Calculated properties

chalcopyrite AgAlTe2, +1.6% uniaxial strain along [110] by DFT (r2SCAN) => E_strained − E_unstrained 1.131 meV atom⁻¹, applied uniaxial stress (σ > 0 for tension) 0.736 GPa
ordered BaPdSi0.5Ge2.5 (space group Amm2), +3.6% shear strain between [010] and [100] by HISS (remark: doubtful) => E_strained − E_unstrained 1.529 meV atom⁻¹
Pd3Pt2 (space group I4/mmm), +0.5% biaxial strain in the (110) plane by SevenNet-l3i5 (machine-learned potential) => E_strained − E_unstrained 0.357 meV atom⁻¹, average in-plane stress (tensile positive) 0.723 GPa
InN4Sc2Y (space group I-4m2), -2.4% biaxial strain in the (001) plane by DFT-PBEsol => E_strained − E_unstrained 18.53 meV atom⁻¹, average in-plane stress (tensile positive) -10.39 GPa
AlBN2 (space group P-4m2), -4.5% uniaxial strain along [100] by PET-OMat-S (machine-learned potential) => E_strained − E_unstrained 30.25 meV atom⁻¹, applied uniaxial stress (σ > 0 for tension) -27.24 GPa
BrClH2K4 (space group P2/m), -3% biaxial strain in the (001) plane by DFT (r2SCAN) => E_strained − E_unstrained 4.545 meV atom⁻¹, average in-plane stress (tensile positive) -0.885 GPa
wurtzite-stannite Cu2MgS4Si, -2.4% biaxial strain in the (010) plane by DFT (LDA) => E_strained − E_unstrained 9.073 meV atom⁻¹, average in-plane stress (tensile positive) -3.293 GPa
wolframite-type MgO4W (space group P2/c), +2.25% shear strain between [100] and [010] by DFT (r2SCAN) => E_strained − E_unstrained 0.760 meV atom⁻¹, shear stress 1.002 GPa